With rev-vdW-DF2, we obtain for the AlN(101̄0)-supported Sn_3 cluster (bare support) (lowest form found, unreacted with the surface) (remark: the same calculation in r2SCAN+rVV10 missed its lab check; the program warned about an electronic state) an Eb = (E_slab + n E_atom − E_cluster/slab)/n of 3.30 eV.
Calculations on the MgO(100)-supported Ni_6 cluster (bare support) (lowest form found, unreacted with the surface) with rev-vdW-DF2 (remark: the same calculation in r2SCAN+rVV10 missed its lab check; the program warned about an electronic state) yield an Eb = (E_slab + n E_atom − E_cluster/slab)/n of 3.16 eV.
With HSE06+D3(BJ)//r2SCAN+rVV10, we obtain for Ni_4 cluster on 1L-WS₂ (lowest form found, unreacted with the surface) (remark: the same calculation in r2SCAN+rVV10 missed its lab check) an Eb = (E_slab + n E_atom − E_cluster/slab)/n of 2.32 eV and a binding energy relative to separate adsorbed clusters of 2 and 2 atoms (positive if bound) of 0.42 eV.
With PBEsol, we obtain for Pt_3/m-HfO₂(1̄11) (clean surface) (lowest form found, unreacted with the surface) (remark: the same calculation in r2SCAN+rVV10 missed its lab check; the program warned about an electronic state) an Eb = (E_slab + n E_atom − E_cluster/slab)/n of 4.50 eV.
Calculations on a 6-atom Pt cluster on bare wurtzite ZnO(10-10) (lowest form found, unreacted with the surface) with rev-vdW-DF2 (remark: the same calculation in r2SCAN+rVV10 missed its lab check; rests on an intact structure that is metastable against reacting with the surface; the program warned about an electronic state) yield an Eb = (E_slab + n E_atom − E_cluster/slab)/n of 4.46 eV.
Calculations on a 2-atom Sn cluster on graphene (lowest form found, unreacted with the surface) with rev-vdW-DF2 (remark: the same calculation in r2SCAN+rVV10 missed its lab check; the program warned about an electronic state) yield an Eb = (E_slab + n E_atom − E_cluster/slab)/n of 1.51 eV.
Calculations on a 3-atom Nb cluster on Ru(0001) (lowest form found, unreacted with the surface) with PBEsol (remark: the same calculation in r2SCAN+rVV10 missed its lab check; the program warned about an electronic state) yield an Eb = (E_slab + n E_atom − E_cluster/slab)/n of 7.58 eV.
With PBEsol, we obtain for niobium cluster containing 2 atoms, supported on tungsten(110) (lowest form found, unreacted with the surface) (remark: the same calculation in r2SCAN+rVV10 missed its lab check; the program warned about an electronic state) an Eb = (E_slab + n E_atom − E_cluster/slab)/n of 7.33 eV.
Calculations on Pt_5 cluster on the bare WC(0001) surface with W as the outermost layer (lowest form found, unreacted with the surface) with PBEsol (remark: the same calculation in r2SCAN+rVV10 missed its lab check; a larger cell may hold a lower, longer shape; the program warned about an electronic state) yield an Eb = (E_slab + n E_atom − E_cluster/slab)/n of 7.09 eV.
With HSE06+D3(BJ)//r2SCAN+rVV10, we obtain for 2-atom titanium cluster on the (111) surface of silicon, each top Si atom capped by one H (lowest form found, including any reaction with the surface) (remark: the same calculation in r2SCAN+rVV10 missed its lab check; it reacts with the surface, and a lower structure may well be missing) an Eb = (E_slab + n E_atom − E_cluster/slab)/n of 3.44 eV.
Calculations on 6-atom Ni nanocluster on adsorbate-free beta-Si₃N₄(0001) (lowest form found, unreacted with the surface) with rev-vdW-DF2 (remark: the same calculation in r2SCAN+rVV10 missed its lab check; the program warned about an electronic state; the surface is metastable, as it has a lower form) yield an Eb = (E_slab + n E_atom − E_cluster/slab)/n of 4.53 eV.
With RPBE, we obtain for Pd_2 cluster on the bare TiN(111) surface with Ti as the outermost layer (lowest form found, unreacted with the surface) (remark: the same calculation in r2SCAN+rVV10 missed its lab check; the slab's magnetism may be an artefact) an Eb = (E_slab + n E_atom − E_cluster/slab)/n of 4.04 eV.
With HSE06+D3(BJ)//r2SCAN+rVV10, we obtain for a 6-atom Ni cluster on monolayer MoS2 (lowest form found, unreacted with the surface) (remark: the same calculation in r2SCAN+rVV10 missed its lab check) an Eb = (E_slab + n E_atom − E_cluster/slab)/n of 2.54 eV and a binding energy relative to separate adsorbed clusters of 4 and 2 atoms (positive if bound) of 0.37 eV.
With PBEsol, we obtain for the TaC(100)-supported Pt_4 cluster (bare support) (lowest form found, unreacted with the surface) (remark: the same calculation in r2SCAN+rVV10 missed its lab check; the program warned about an electronic state) an Eb = (E_slab + n E_atom − E_cluster/slab)/n of 5.94 eV.
With HSE06+D3(BJ)//r2SCAN+rVV10, we obtain for Re_4 cluster on 1L-WSe₂ (lowest form found, unreacted with the surface) (remark: the same calculation in r2SCAN+rVV10 missed its lab check) an Eb = (E_slab + n E_atom − E_cluster/slab)/n of 3.37 eV.
With rev-vdW-DF2, we obtain for a supported Ni_4 cluster on bare α-Al₂O₃(0001) (lowest form found, unreacted with the surface) (remark: the same calculation in r2SCAN+rVV10 missed its lab check; the program warned about an electronic state; the flat form isn't level) an Eb = (E_slab + n E_atom − E_cluster/slab)/n of 3.17 eV.